Calculated properties

We ran rev-vdW-DF2 on Nb4Ru4CN3 in P-1, no. 2 (remark: doubtful: it includes the strain energy of another functional's geometry) and found that its relative energy E_rel (reference: I4mm ordering) is -6.013 meV per atom.

When KRb3Li4Te4 in Amm2, no. 38 is calculated with HSE06, the relative energy E_rel (reference: I4mm ordering) is -0.039 meV per atom.